First-principles data

Ba2PbO3 [P21/c] by HSE06 → volume 21.1 Å³/atom
YMnSn2 [Pbam] by r2SCAN → largest atomic moment 3.95 μB, magnetisation 0.47 T, size of the spin polarisation at Fermi level 9 %, lead of parallel spins over the best other order 5.7 meV per magnetic atom
orthorhombic ordered ScTe0.75Se0.25 [Cmmm, orthorhombic] by r2SCAN → magnetic moment 0.00 μB/atom
tetragonal LiCuIn2Se4 [I-4, tetragonal] by the RPA on formation and cohesion (on r2SCAN's orbitals) → cohesive energy by the RPA 3.18 eV per atom
BaCaSn [Pnma], (100) surface by r2SCAN+rVV10 → surface energy 0.67 J/m2
triclinic V9O17 [P-1, triclinic] by r2SCAN+U → formation energy -2.48 eV/atom
Al8BiAs7 [F-43m] by r2SCAN → electronic permittivity by r2SCAN 8.81
tetragonal SrCo4B4 [P4_2/n, tetragonal] by r2SCAN → bulk modulus 199 GPa
cubic Mg3Al [Pm-3m, cubic] by r2SCAN → density 2.02 g/cm³, energy above competing phases 24 meV/atom, cohesive energy 2.17 eV/atom, states at Fermi level 0.37 per eV per atom
triclinic V7O13 [P1, triclinic] by r2SCAN+U → density 4.65 g/cm³, energy above competing phases 3 meV/atom
orthorhombic MgNiSnO4 [Imma, orthorhombic], (110) facet by r2SCAN → ionization potential 5.16 eV
rhombohedral Bi2TeS2 [R-3m, rhombohedral] by r2SCAN+rVV10 → density 7.00 g/cm³, energy above competing phases 87 meV/atom, cohesive energy 3.06 eV/atom
orthorhombic Sr2Sn [Pnma, orthorhombic] by HSE06 → Young's modulus in HSE06 40 GPa, shear modulus 15.8 GPa, bulk modulus in HSE06 26 GPa, polycrystalline Poisson's ratio 0.248
monoclinic CaVSi2O6 [C2/c, monoclinic] by r2SCAN+U → volume 11.3 Å³/atom
tetragonal FeSb2O6 [P4_2/mnm, tetragonal], (110) facet by r2SCAN → work function 5.71 eV
hexagonal beryllium nitride [P6_3/mmc, hexagonal], temperature: 300 by Boltzmann equation in PET-MAD, on a structure that the potential relaxed and DFT didn't → share of the lattice thermal conductivity that is tunnelling between modes at 300 K by the Boltzmann equation in a learned potential 5.00 %, share of the heat-carrying phonons' scattering that is by four-phonon collisions at 300 K by the Boltzmann equation in a learned potential 6.0 %, free path beyond which half of the heat is carried at 300 K by the Boltzmann equation in a learned potential 14.0 nm, lattice thermal conductivity along a at 300 K by the Boltzmann equation in a learned potential 19.28 W/(m K), lattice thermal conductivity along b at 300 K by the Boltzmann equation in a learned potential 19.28 W/(m K), lattice thermal conductivity along c at 300 K by the Boltzmann equation in a learned potential 20.46 W/(m K)
Zr3S [Cmcm], (023) surface by r2SCAN → work function 3.78 eV
trigonal AlSiCN [P3m1, trigonal] by r2SCAN → formation energy -0.46 eV/atom
hexagonal Hf5ZnSb3 [P6_3/mcm, hexagonal], (11-20) facet by r2SCAN → surface energy 1.51 J/m2
trigonal Ba3Si6O9N4 [P3, trigonal] by diffusion Monte Carlo on cohesion (with LDA's fixed nodes, against r2SCAN) → correction by diffusion Monte Carlo to the cohesive energy 0.02 eV per atom
orthorhombic GdNiSi2 [Cmcm, orthorhombic] by r2SCAN → volume 16.4 Å³/atom
tetragonal Mn2Al [I4/mmm, tetragonal], (103) facet by r2SCAN → work function 4.51 eV
monoclinic Ni3PtSi4 [P2_1/m, monoclinic] by r2SCAN → formation energy -0.53 eV/atom
half-Heusler ZrPdGe [F-43m] by r2SCAN → shear modulus 59 GPa, Young's modulus 156 GPa
monoclinic Mg2Ni7 [C2/m, monoclinic], (40-1) facet by PBEsol → surface energy 2.09 J/m2
rhombohedral MgSb2Te4 [R-3m, rhombohedral] by diffusion Monte Carlo on cohesion (with LDA's fixed nodes, against r2SCAN+rVV10) → correction by diffusion Monte Carlo to the cohesive energy -0.08 eV per atom
hexagonal ZnSc3N2 [P6_3/mmc, hexagonal] by r2SCAN → largest atomic moment 0.03 μB, magnetisation 0.02 T, size of the spin polarisation at Fermi level 27 %
orthorhombic Al2SnO4 [Ama2, orthorhombic] by r2SCAN → volume 14.1 Å³/atom
monoclinic zirconium nitride fluoride [P2_1/c, monoclinic] by r2SCAN → volume 12.7 Å³/atom
MnAl3 [Cmcm] by r2SCAN → largest atomic moment 2.53 μB, magnetisation 0.00 T, size of the spin polarisation at Fermi level 0.00 %, lead of parallel spins over the best other order -114 meV per magnetic atom
CuAlSnSe4 [I-4] by HSE06 → computed least direct gap 1.59 eV
monoclinic MnSiB [P2_1/m, monoclinic], (101) facet by r2SCAN → work function 4.84 eV